First-principles data

- ordered Ga₀.₄Al₀.₆N in No. 160: PBEsol unit-cell parameter a 3.130 angstrom, c 38.32 angstrom, density 4.451 g/cc, avg. NN distance r_NN 1.902 angstrom
- ZnAl in No. 8, (001) biaxial strain, ε = +0.5%: PBEsol density of states N(E) averaged over approximately E_F ± 0.2 eV 0.309 states/eV per atom
- rock salt CaS: HSE06@PBE calculated electronic band gap 3.51 eV; vs experiment: band gap 4.41 eV
- AuCuSn₂ in No. 156, ε_[0001] = -1%, uniaxial: PBEsol density of states N(E) averaged over approximately E_F ± 0.4 eV 0.329 states/eV per atom
- NbCl₂Br₂ in No. 8, under 3 GPa pressure: PBE+D3(BJ) calculated smallest direct gap 0.833 eV
- GaVC₂ in No. 186: PBEsol density 5.042 g/cc, avg. NN distance r_NN 1.902 angstrom
- Mo₆PtAl in No. 200: PET-OMat-S (machine-learned potential) enthalpy of formation -0.20 eV/atom
- ordered W₀.₅Mo₀.₅N in No. 25, shear strain of +2.25% between the [010] and [100] directions: AM05 density of states N(E) averaged over approximately E_F ± 0.2 eV 0.508 states/eV per atom, average band velocity magnitude at E_F 5.573 10⁵ m/s, energy relative to the unstrained structure 2.340 meV atom⁻¹, shear stress 3.203 GPa